DFT results

r2SCAN on r2SCAN+rVV10 geometries predicts that one triplet O2 molecule in amorphous GeO2 network (at one cell's bottleneck, in a ring of 7 Ge and 7 O atoms, centred 2.33 Å from the nearest atom of the undisturbed glass, closest contact O to O 2.65 Å) (remark: not checked against measurements; a learned potential made the glass; the search can miss sites where the gas takes an electron or reacts) has an energy barrier for permeation from the gas phase to the highest saddle point on the most favourable path through the glass of 0.45 eV and a migration barrier from the lowest-energy site to the highest saddle point on the most favorable path through the glass of 0.53 eV.

HSE06 ΔSCF on r2SCAN+rVV10 geometries predicts that a surface N atom (bonded to H and Al, and to Sn of the adsorbate; accepting an H bond from N; level with the adsorbate-free surface's top heavy atom) beside the adsorbed product of the step N-H* + Sn(NMe2)4 → N-Sn(NMe2)3* + HNMe2 on AlN(10-10) surface with every topmost Al capped by one NH2 and every topmost N by one H (coverage 1.08 per nm²) (remark: its lab check passed, but had no case like this; the product may have lower forms) has a binding energy Eb of the nitrogen 1s level with respect to the vacuum level of the surface without adsorbates (calibrated to one measured line) of 400.45 eV and a N 1s binding energy shift relative to the substrate peak of -0.48 eV.

r2SCAN+rVV10 with HSE06 band edges predicts that Co on Mo's site in 2H-MoSe2 [P63/mmc] (with the pure elements as reservoirs) (remark: not checked against measurements) has an energy of defect formation with the Fermi level at the gap centre of 3.52 eV and a lowest-formation-energy charge state at midgap of -1 e.

LAK on r2SCAN geometries gives Ge-doped MgZnO2 (Pmc2₁) with 3.12% of the Zn sites replaced by Ge (6.6×10²⁰ cm⁻³) (ordered alloy, periodic array of neutral dopants, at the undoped r2SCAN lattice, site symmetry m, no spin-orbit coupling) (remark: not checked against measurements; another form is close in energy, and other methods may prefer it) a dopant-induced energy shift of the lowest-lying state split from the valence-band edge of -0.206 eV, a weight of the lowest split VBM level in the spectral function of 16 %, a change in energy with doping of the next-to-lowest level arising from valence band edge splitting of -0.030 eV, a spectral weight of the second-lowest sublevel of the split valence band edge of 44 %, a doping-induced energy shift of the 3rd-lowest sublevel of the split valence band edge of 0.121 eV and a percentage spectral weight of the third-lowest split VBM level of 32 %.

HSE predicts that near-interface O vacancy in Si4O5N2/Si(001) (1.9 Å into the amorphous Si4O5N2 from interface 1, total charge 0, reaction: Si-Si + HF → Si-F + H-Si) (remark: one path at one site in one model; not checked against measurements) has an IS energy referenced to the separated reactants, neutral site and gas-phase HF of 0.52 eV, a relative energy of the transition state (zero: separated neutral site and HF gas molecule) of 1.27 eV and a final-state energy relative to the isolated neutral site and gas-phase HF of -1.00 eV.

PBE0-D3(BJ)//ωB97X-D3(BJ) predicts that the homogeneous gas-phase protolytic reaction between AlH2(CH3) and H2 producing AlH3 and CH4 (remark: the same calculation in ωB97M-V missed its lab check on activation energies) has an enthalpy barrier at 298 K with respect to the free reactants on the singlet potential energy surface of 91.1 kJ mol⁻¹.

RPBE on rescaled rev-vdW-DF2 geometries predicts that Ru/Si-terminated RuSi(110) (CsCl structure) with one Si atom at a depth of 4.2 Å replaced by H (H sits at the side of the vacancy, whose formation is included) (remark: the same calculation in rev-vdW-DF2 missed its lab check on pure metals) has an energy to substitute H for Si, with H from ½ H2(g) and Si returned to Si(s) of 1.80 eV.

DD-r2SCAN predicts that magnesium substituting for silicon complexed with titanium substituting for silicon in β-Si3N4 (net spin 1 μB at charge -1 and 0 μB at charge -2) (remark: such values missed their lab check) has a lattice relaxation energy in charge state -1, starting from the relaxed structure of charge state -2 of 0.89 eV, an electron–phonon coupling strength (Huang–Rhys factor) in charge state -1, from the geometry of charge state -2 of 12, an effective vibrational energy ħΩ of the charge -1 state along the -1/-2 configuration coordinate of 68 meV, a lattice relaxation energy in charge state -2, starting from the relaxed structure of charge state -1 of 1.01 eV, an electron–phonon coupling strength (Huang–Rhys factor) in charge state -2, from the geometry of charge state -1 of 12 and an effective vibrational energy ħΩ of the charge -2 state along the -1/-2 configuration coordinate of 78 meV.

r2SCAN+rVV10//rev-vdW-DF2 predicts that CH3O* on hfac-precovered Ru(0001) (1.3 hfac/nm²) (1.59 nm² cell, hfac: hexafluoroacetylacetonate) (remark: the same calculation in rev-vdW-DF2 missed its lab check on clean surfaces) has an E_form (ref. CH4(g), H2O(g), H2(g)) of 0.17 eV.

HSE predicts that fluorine substituting for oxygen complexed with an oxygen monovacancy in polar orthorhombic HfO2 [Pca21, #29] (charge 0, spin 1/2, on the O site with 3 Hf at a mean 2.10 Å and the O site with 4 Hf at a mean 2.18 Å, about C1 symmetry, nucleus: F with 3 Hf at 2.13 to 2.33 Å, part of the defect, 2.33 Å from the atom with the most spin) (remark: the electron may be partly the host's own) has a Voronoi spin population of the atom of 0.054 electrons, a s contribution to the site's PAW-sphere spin magnetisation of 0.001 electrons and a p contribution to the site's PAW-sphere spin magnetisation of 0.008 electrons.

r²SCAN predicts that interstitial F near the interface of HfO2/SiO2 on Si(001) (model 2) (0.2 Å into the amorphous SiO2 from interface 3, the second interface of SiO2 with HfO2, bonded to 1 Hf at charge -1) (remark: one site in one model; shallow levels aren't counted) has a charge state stable for all Fermi levels in the Si band gap of -1 e.

r2SCAN ΔSCF on r2SCAN+rVV10 geometries predicts that an O atom (in C3H7O2V; bonded to C and V; accepting an H bond from O) of the adsorbed product of the step O-VO(OiPr)2* + H → O-VO(OiPr)* + iPrOH (earlier: VO(OiPr)3 binds at O-H and loses OiPr as iPrOH) on α-cristobalite SiO2(101) with 4.9 single silanols per nm² (coverage 0.61 per nm²) (remark: its lab check passed, but had no case like this; the product may have lower forms) has a binding energy Eb of the oxygen 1s level with respect to the vacuum level of the surface without adsorbates (calibrated to one measured line) of 536.47 eV, an O 1s binding energy shift relative to the substrate peak of -1.51 eV, an O 1s initial-state shift vs. the substrate line of -0.68 eV and a final-state contribution to the O 1s core-level shift relative to the substrate peak of -0.83 eV.